Calculations on the gas-phase ion-pair formation e⁻ + Zr(OiPr)3 → Zr(OiPr)2⁺ + OiPr⁻ + e⁻ with PBE0-D3(BJ)//ωB97X-D3(BJ) (remark: not checked against measurements) yield a thermochemical threshold at 0 K of 8.96 eV. Calculations on free-electron attachment to gas-phase In(CF3) producing the atomic indium anion and neutral CF3 with B2GP-PLYP-D3(BJ)//ωB97X-D3(BJ) (remark: not checked against measurements; an atom's spin-orbit lowering may be too small) yield a thermochemical threshold at 0 K of 2.20 eV. With r2SCAN-D4//ωB97X-D3(BJ), we obtain for the polar dissociation of an isolated ZnH(CF3) molecule to Zn(CF3)⁺ and H⁻ by electron impact (remark: not checked against measurements) a thermochemical threshold at 0 K of 10.82 eV. With CCSD(T)//ωB97X-D3(BJ), we obtain for the gas-phase dissociative ionization e⁻ + Ge(SH)4 → Ge(SH)3 + SH⁺ + 2 e⁻ (remark: not checked against measurements) a thermochemical threshold at 0 K of 13.46 eV. With ωB97M-V//ωB97X-D3(BJ), we obtain for electron-impact dissociative attachment of SbF5 gas forming SbF4 and F⁻ (remark: not checked against measurements; unsure, as CCSD(T) disagrees) a thermochemical threshold at 0 K of 0.80 eV. Calculations on the gas-phase dissociative ionization e⁻ + VCp → V⁺ + Cp + 2 e⁻ with PBE0-D3(BJ)//ωB97X-D3(BJ) (remark: not checked against measurements) yield a thermochemical threshold at 0 K of 10.28 eV. With B2GP-PLYP-D3(BJ)//ωB97X-D3(BJ), we obtain for I-atom loss on electron ionization of gaseous SnCl3I (products: SnCl3⁺ + I + 2 e⁻) (remark: not checked against measurements) a thermochemical threshold at 0 K of 11.13 eV. With ωB97M-V//ωB97X-D3(BJ), we obtain for the gas-phase ion-pair formation e⁻ + GaHBr → GaBr⁺ + H⁻ + e⁻ (remark: not checked against measurements) a thermochemical threshold at 0 K of 9.78 eV.